Simulation summary

Within r2SCAN+rVV10, the (0001) surface of GaGeAsO6 [P312] (atoms: as cut) is found to have a semilocal IP of 6.80 eV and an electron affinity (semilocal DFT) of 4.17 eV.
The (0001) surface plane of YTlSe2 [R-3m, rhombohedral] was studied in r2SCAN+rVV10, where its semilocal IP equals 3.71 eV and its electron affinity (semilocal DFT) equals 2.41 eV.
Within r2SCAN+rVV10, the (1 1 1) surface plane of Y3RbF10 [Fm-3m, cubic] is found to have a semilocal IP of 8.84 eV and an electron affinity (semilocal DFT) of 1.21 eV.
The (0 0 1) surface plane of Al4In4MgPbF30 [P-1, triclinic] was studied in r2SCAN+rVV10, where its semilocal IP equals 11.45 eV and its electron affinity (semilocal DFT) equals 7.54 eV.
Within r2SCAN+rVV10, the (0 0 1) surface plane of CdZn3OHSe3Cl [P21/m, monoclinic] is found to have a semilocal IP of 6.84 eV and an electron affinity (semilocal DFT) of 4.93 eV.
The (1 0 0) surface plane of Mg3Mn2C5N10 [C2/m, monoclinic] (against: CdTe) was studied in r2SCAN+rVV10, where its semilocal IP equals 4.63 eV and its electron affinity (semilocal DFT) equals 2.31 eV.
Within DFT (r2SCAN), the (0001) surface plane of K3CsSeS [R-3m, rhombohedral] is found to have a semilocal IP of 2.38 eV and an electron affinity (semilocal DFT) of -0.03 eV.
Within r2SCAN+rVV10, the (201) surface of RaBa(O2)2 [P21/m] is found to have a semilocal IP of 3.89 eV and an electron affinity (semilocal DFT) of -0.13 eV.
Within DFT (r2SCAN), the (0 0 1) surface plane of TaHfYO6 [P21/c, monoclinic] (against: SiC) (remark: about 0.5 eV less on a face of like energy) is found to have a semilocal IP of 7.76 eV and an electron affinity (semilocal DFT) of 2.90 eV.
Within DFT (r2SCAN), the (1 1 0) surface plane of Lu2Si2O7 [Fd-3m, cubic] (against: GaAs) is found to have a semilocal IP of 6.28 eV and an electron affinity (semilocal DFT) of 0.58 eV.
The (0001) surface plane of corundum-type Ta2Mg4O9 was studied in DFT (r2SCAN) (remark: about 1.7 eV more on a face of like energy), where its semilocal IP equals 5.74 eV and its electron affinity (semilocal DFT) equals 0.90 eV.
The (010) surface of K2MgO2 [Ibam] was studied in DFT (r2SCAN), where its semilocal IP equals 3.00 eV and its electron affinity (semilocal DFT) equals -0.34 eV.
Within DFT (r2SCAN), the (0 0 1) surface plane of CuPb4Cs3F12 [P2/m, monoclinic] (remark: from the mean of two faces 1.2 eV apart; a learned potential puts a cut that couldn't be used 0.08 J/m² lower) is found to have a semilocal IP of 4.55 eV and an electron affinity (semilocal DFT) of 1.40 eV.
Within r2SCAN+rVV10, the (1 5 1) surface plane of BiSrNa3O5 [C2/m, monoclinic] (against: water) is found to have a semilocal IP of 5.07 eV and an electron affinity (semilocal DFT) of 3.16 eV.
Within r2SCAN+rVV10, the (0 1 0) surface plane of VTi2GaO8 [Cmce, orthorhombic] is found to have a semilocal IP of 7.50 eV and an electron affinity (semilocal DFT) of 6.12 eV.
The (001) surface of BiInF8 [P-1] was studied in r2SCAN+rVV10, where its semilocal IP equals 10.94 eV and its electron affinity (semilocal DFT) equals 7.92 eV.
Within r2SCAN+rVV10, the (1 0 1) surface plane of ScBiO4 [P2/c, monoclinic] (remark: about 1.3 eV less on a face of like energy) is found to have a semilocal IP of 7.09 eV and an electron affinity (semilocal DFT) of 5.52 eV.
Within r2SCAN+rVV10, the (0 0 1) surface plane of MgRbAs [P4/nmm, tetragonal] is found to have a semilocal IP of 1.77 eV and an electron affinity (semilocal DFT) of -0.15 eV.
Within r2SCAN+rVV10, the (0 0 1) surface plane of KBa3CN5F4 [Cmme, orthorhombic] is found to have a semilocal IP of 2.23 eV and an electron affinity (semilocal DFT) of -1.16 eV.
The (1 0 1) surface plane of TaCs4AsS3 [P-1, triclinic] was studied in r2SCAN+rVV10 (remark: a learned potential puts a cut that couldn't be used 0.07 J/m² lower), where its semilocal IP equals 3.02 eV and its electron affinity (semilocal DFT) equals 0.80 eV.
Within DFT (r2SCAN), the (0 1 0) surface plane of mullite-type Al4Bi2O9 is found to have a semilocal IP of 5.84 eV and an electron affinity (semilocal DFT) of 2.53 eV.
The (1 1 0) surface plane of CdMg3Te4 [P-43m, cubic] (against: water) was studied in r2SCAN+rVV10, where its semilocal IP equals 6.01 eV and its electron affinity (semilocal DFT) equals 3.60 eV.
The (01-12) surface plane of BeCO3 [P3121, trigonal] was studied in r2SCAN+rVV10, where its semilocal IP equals 8.21 eV and its electron affinity (semilocal DFT) equals 1.54 eV.
Within r2SCAN+rVV10, the (1 1 0) surface plane of AlMg2CuSe4 [Pmn21, orthorhombic] (atoms: as cut, against: water) is found to have a semilocal IP of 4.79 eV and an electron affinity (semilocal DFT) of 2.76 eV.